DFT results

crystal; space group; system; functional; remark; result
MnNiO2; Cmmm; at 12 gigapascals; PBEsol+SOC; -; "N(E) within ~0.2 eV of E_F 0.675 states/eV per atom; highest spin magnetic moment among all atomic sites 3.884 μ_B; maximum absolute local orbital moment 0.095 μ_B"
Nb5In3; Cmmm; -; optPBE-vdW; -; N(E) within ~0.2 eV of E_F 0.670 states/eV per atom
Ti4Cr; I4/m; -; AM05; -; N(E) within ~0.2 eV of E_F 1.415 states/eV per atom
Ti2NiSi2; P4/mbm; -; GGA-PBEsol; -; "N(E) within ~0.2 eV of E_F 0.584 states/eV per atom; G_H 109.2 GPa; Hill-averaged Young's modulus 270.4 GPa; C11 298.4 GPa; C12 104.4 GPa; C13 123.4 GPa"
SnAuAgIn; I-4m2; -; r²SCAN-L; -; N(E) within ~0.2 eV of E_F 0.379 states/eV per atom
niggliite (PtSn); -; +1.5% (0001) biaxial strain, out-of-plane dimension fixed; GGA-PBEsol; -; "N(E) within ~0.2 eV of E_F 0.379 states/eV per atom; avg. Fermi velocity v_F 9.604 10⁵ m/s; energy difference ΔE with respect to the unstrained lattice 8.889 meV per atom; avg. in-plane stress (+ = tension) 4.415 GPa"
BaRuAs; P4/nmm; -2% biaxial strain parallel to (001); WC; doubtful: it relaxed to a cell whose proportions differ from the given one's by over 8%; "N(E) within ~0.2 eV of E_F 0.763 states/eV per atom; energy difference ΔE with respect to the unstrained lattice 6.986 meV per atom; avg. in-plane stress (+ = tension) -2.045 GPa"
PbSiP2; I-42d; keeping the CdSiP2 lattice; SCAN+rVV10; -; N(E) within ~0.2 eV of E_F 0.246 states/eV per atom